{"compound": "Ga5Ge(010) slab", "space_group": "No. 65", "system": "17.9 Å thin film", "method": "LDA", "remark": "doubtful: it includes the strain energy of another functional's geometry", "specific surface energy [J/m^2]": 0.81}
{"compound": "Al2CaGa2(100) slab", "space_group": "No. 129", "system": "6.4 Å thin film", "method": "PET-OMat-S (machine-learned potential)", "specific surface energy [J/m^2]": 0.69}
{"compound": "C2MoV(10-10) slab", "space_group": "No. 164", "system": "12.4 Å thin film", "method": "r2SCAN+D3(BJ)-ATM", "specific surface energy [J/m^2]": 2.38}
{"compound": "CoCrP2", "space_group": "P21/m", "system": "(010) surface, 6.1 Å film", "method": "PBEsol", "specific surface energy [J/m^2]": 2.28}
{"compound": "Cr4Mo(100) slab", "space_group": "No. 87", "system": "6.5 Å thin film", "method": "PET-OMat-S (machine-learned potential)", "specific surface energy [J/m^2]": 3.11}
{"compound": "FeGe2In3Sc3(10-10) slab", "space_group": "No. 189", "system": "12.2 Å thin film", "method": "HSE06", "remark": "doubtful: it includes the strain energy of another functional's geometry", "specific surface energy [J/m^2]": 1.15}
{"compound": "IrNiCu2", "space_group": "P4mm", "system": "(110) surface, 3.7 Å film", "method": "HSE06", "remark": "doubtful: it includes the strain energy of another functional's geometry", "specific surface energy [J/m^2]": 1.71}
{"compound": "In6Pd2Rh(11-20) slab", "space_group": "No. 164", "system": "6.7 Å thin film", "method": "PET-MAD-S 1.6 (machine-learned potential)", "specific surface energy [J/m^2]": 0.97}
{"compound": "ilmenite-type zinc tin trioxide(11-20) slab", "space_group": "No. 148", "system": "10.6 Å thin film", "method": "LDA", "remark": "doubtful: it includes the strain energy of another functional's geometry", "specific surface energy [J/m^2]": 1.48}
{"compound": "CuK2O2(100) slab", "space_group": "No. 139", "system": "7.7 Å thin film", "method": "SevenNet-0 (machine-learned potential)", "specific surface energy [J/m^2]": 0.37}
{"compound": "O6Ru2Sr(10-11) slab", "space_group": "No. 162", "system": "10.2 Å thin film", "method": "r2SCAN", "specific surface energy [J/m^2]": 0.65}
{"compound": "FeGa5Ru4(101) slab", "space_group": "No. 123", "system": "11.7 Å thin film", "method": "PBEsol", "specific surface energy [J/m^2]": 2.43}